First-principles data

formula  symmetry  case  functional  remark  result
wurtzite ZnO  P63mc  Mn on Zn's site, charge +1, 4 unpaired electrons, no free-carrier scattering, 1e20 defects/cm³  r2SCAN + T-matrix and Boltzmann transport  this method missed its lab check on dopants that give free carriers; the defect's scattering is probably a little low; leaves out scattering by the defect's spin or reorientation  ⟨τph-def⁻¹⟩ at 1.5 THz 4.6 ns⁻¹; ⟨τph-def⁻¹⟩ at 2 THz 38 ns⁻¹; ⟨τph-def⁻¹⟩ at 3 THz 27 ns⁻¹; ⟨τph-def⁻¹⟩ at 4 THz 27 ns⁻¹
the gas-phase ligand exchange SnH(CH3)3 + BH3 → SnH2(CH3)2 + BH2CH3  -  -  PW6B95-D3(BJ)//ωB97X-D3(BJ)  not checked against measurements  enthalpy of reaction at 298 K -34.3 kJ/mol
RhSi (rhodium silicide)  Pnma, orthorhombic  nickel replacing silicon (Ni_Si), chemical-potential range limited by precipitation of the pure elements or by vacancies forming spontaneously, without other compounds as competing phases  PBEsol on r2SCAN geometries  not checked against measurements  solution energy of Ni under Rh-rich conditions, relative to bulk Ni 1.13 eV; solution energy of Ni under Si-rich conditions, relative to bulk Ni 2.90 eV
Mg3CdTe4 (magnesium cadmium telluride)  P-43m, cubic  palladium replacing cadmium (Pd_Cd), chemically ordered alloy  r2SCAN+rVV10  the spin is unsure  number of unpaired electrons per defect of charge -1 1; number of unpaired electrons per defect of charge -2 0.0; Pd site-projected magnetic moment inside the PAW augmentation sphere, defect charge -1 0.52 μB
decomposition of SiH3Br* into SiH3* and Br* over the Mo/Si-terminated (110) facet of MoSi2 in its tetragonal phase  -  -  harmonic transition-state theory on rev-vdW-DF2  this method missed its lab check on barriers; it probably has a faster way to split  log10 of the rate constant of the forward reaction in s⁻¹ at 200 °C 11.8; log10 of the rate constant of the forward reaction in s⁻¹ at 300 °C 11.9; log10 of the rate constant of the forward reaction in s⁻¹ at 400 °C 12.0; log10 of the reverse rate constant in s⁻¹ at 300 °C, per site at unit coverages 10.6; log10 of the reactive sticking coefficient at 300 °C 0.0
a-SiO2 terminated by OH at an areal density of 4.1 nm⁻²  -  band of the scissor of CH2 bonded to two C (one mode per cell) at the reacting site before the step O-H* + O-Ru(EtCp)* → (O)2Ru* + EtCpH (earlier: Ru(EtCp)(dmpd) binds at O-H and loses dmpd as Hdmpd; dmpd = 2,4-dimethylpentadienyl), lateral cell size 1.5 nm²  rev-vdW-DF2  such values missed their lab check in r2SCAN+rVV10; one small patch, and a learned potential made the glass  harmonic vibrational wavenumber ν̃ 1419 cm⁻¹
reaction Ir(MeCp)(cod)* → Ir(cyclo[C(CH2)CHCHCHCH])(cod)* + H* on Ir(211) precovered with 5.5 H per nm²  -  1.82 nm² cell, cod: 1,5-cyclooctadiene  r2SCAN+rVV10//rev-vdW-DF2  the same calculation in rev-vdW-DF2 missed its lab check on clean surfaces' barriers; an adsorbate's ring lies on the surface, and has nearly left its metal; the barrier may be far too high, as the path may not begin at the reactant's lowest pose  activation energy (Ea) relative to the adsorbed reactant state 0.68 eV
monoclinic HfO2  -  interstitial tantalum (Ta_i), lowest-energy configuration for each charge state  r2SCAN  not checked against measurements  (+1/0) defect level above the top of the valence band 3.79 eV; pressure coefficient of the energy separation from the VBM up to the (+1/0) level -2 meV/GPa; pressure coefficient of the energy separation from the (+1/0) level up to the CBM 7 meV/GPa
gas-phase dissociative ionization e⁻ + VCl3(OSiMe3) → VCl2(OSiMe3) + Cl⁺ + 2 e⁻  -  -  PBE0-D3(BJ)//ωB97X-D3(BJ)  not checked against measurements  thermodynamic threshold energy at 0 K 16.12 eV
the aqueous equilibrium [Pt(C2H4NO2)(H2O)2]⁺ + C2H4NO2⁻ ⇌ [Pt(C2H4NO2)2] + 2 H2O  -  ligand, in any protonation state: glycinate  DLPNO-CCSD(T)/CBS//B3LYP-D4 plus ωB97M-V/SMD solvation with no outer waters  the same calculation in ωB97M-V/SMD missed its lab check; the method's mean absolute error on like measurements is 9.5 log units  binding constant expressed as log10 K at 25 °C 26.1
amorphous In-Ga-Zn oxide (In:Ga:Zn = 1:4:1)  -  O atom (bonded to 2 Ga and 2 Zn; 2.93 Å from the defect) at interstitial H (charge +1; as a hydroxyl; nearest metals Zn at 2.5 Å, Ga at 2.5 Å, Ga at 2.6 Å, Zn at 2.6 Å and Ga at 2.7 Å)  LAK on r2SCAN geometries  such values missed their lab check; a learned potential made the glass  ¹⁷O quadrupolar coupling constant C_Q 3.03 MHz
amorphous In-Ga oxide (In:Ga = 1:2)  -  Ga atom (bonded to 4 O; 3.84 Å from the defect) at an O vacancy holding one H (charge -1; as H on metal; the missing O was bonded to 1 In and 2 Ga; nearest metals Ga at 1.8 Å, In at 2.1 Å, Ga at 2.4 Å, In at 3.0 Å and Ga at 3.6 Å)  HSE06 on r2SCAN geometries  such values missed their lab check; a learned potential made the glass; it may ionize in a larger cell; metals trap two of the electrons, and in HSE06 such forms are almost never as stable as charge +1  C_Q (e²qQ/h) of ⁷¹Ga -17.2 MHz